Within r2SCAN, HfRh6Al5 (Cmmm, orthorhombic) is found to have an interband contribution to ε_2 at 0.5 eV of 39, an interband contribution to ε_2 at 0.75 eV of 31, an interband contribution to ε_2 at 1 eV of 25, an interband contribution to ε_2 at 1.25 eV of 23, an interband contribution to ε_2 at 1.5 eV of 18 and an interband contribution to ε_2 at 2 eV of 15.

Cu5Ag2 (C2/m, monoclinic) was studied in r2SCAN, where its interband contribution to ε_2 at 3 eV equals 6.0 and its interband contribution to ε_2 at 5 eV equals 5.2.

Within r2SCAN, La3Sn (I4/mmm) is found to have an interband contribution to ε_2 at 0.5 eV of 94, an interband contribution to ε_2 at 0.75 eV of 50, an interband contribution to ε_2 at 1 eV of 37, an interband contribution to ε_2 at 1.25 eV of 36, an interband contribution to ε_2 at 1.5 eV of 33 and an interband contribution to ε_2 at 2 eV of 18.

Within r2SCAN, h-ZrRuAs is found to have an interband contribution to ε_2 at 3 eV of 19 and an interband contribution to ε_2 at 5 eV of 8.8.

MgNiP (P4/nmm) was studied in r2SCAN, where its interband contribution to ε_2 at 3 eV equals 11 and its interband contribution to ε_2 at 5 eV equals 7.4.

Sc2C (P-31m, trigonal) was studied in r2SCAN, where its interband contribution to ε_2 at 3 eV equals 8.5 and its interband contribution to ε_2 at 5 eV equals 7.0.

La3CS2 (C2/c, monoclinic) was studied in r2SCAN, where its interband contribution to ε_2 at 3 eV equals 4.0 and its interband contribution to ε_2 at 5 eV equals 5.4.

Within r2SCAN, La3Ni2PtZn3 (P-62m, hexagonal) is found to have an interband contribution to ε_2 at 3 eV of 11 and an interband contribution to ε_2 at 5 eV of 7.7.

Within r2SCAN, ErNi4Au (F-43m) is found to have an interband contribution to ε_2 at 0.5 eV of 66, an interband contribution to ε_2 at 0.75 eV of 49, an interband contribution to ε_2 at 1 eV of 54, an interband contribution to ε_2 at 1.25 eV of 41, an interband contribution to ε_2 at 1.5 eV of 39 and an interband contribution to ε_2 at 2 eV of 24.

CaMg2Zn (P4/nmm) was studied in r2SCAN, where its interband contribution to ε_2 at 3 eV equals 4.0 and its interband contribution to ε_2 at 5 eV equals 2.2.

CaAlSi (I4_1md, tetragonal) was studied in r2SCAN, where its interband contribution to ε_2 at 0.5 eV equals 17, its interband contribution to ε_2 at 0.75 eV equals 9.7, its interband contribution to ε_2 at 1 eV equals 9.1, its interband contribution to ε_2 at 1.25 eV equals 13, its interband contribution to ε_2 at 1.5 eV equals 13 and its interband contribution to ε_2 at 2 eV equals 12.

Within r2SCAN, Nb5Mo4Ru (P4/mmm) is found to have an interband contribution to ε_2 at 3 eV of 21 and an interband contribution to ε_2 at 5 eV of 20.

Within r2SCAN, Ti2Ni-type Hf2Rh is found to have an interband contribution to ε_2 at 3 eV of 17 and an interband contribution to ε_2 at 5 eV of 10.

Within r2SCAN, YPd8Ga4 (I4/mmm, tetragonal) is found to have an interband contribution to ε_2 at 0.5 eV of 85, an interband contribution to ε_2 at 0.75 eV of 53, an interband contribution to ε_2 at 1 eV of 40, an interband contribution to ε_2 at 1.25 eV of 28, an interband contribution to ε_2 at 1.5 eV of 21 and an interband contribution to ε_2 at 2 eV of 17.

Mg2In6Ga (C2/m, monoclinic) was studied in r2SCAN, where its interband contribution to ε_2 at 0.5 eV equals 187, its interband contribution to ε_2 at 0.75 eV equals 103, its interband contribution to ε_2 at 1 eV equals 66, its interband contribution to ε_2 at 1.25 eV equals 48, its interband contribution to ε_2 at 1.5 eV equals 35 and its interband contribution to ε_2 at 2 eV equals 19.

Within r2SCAN, Cu12Au3Ga (P4/mmm) is found to have an interband contribution to ε_2 at 3 eV of 7.5 and an interband contribution to ε_2 at 5 eV of 5.5.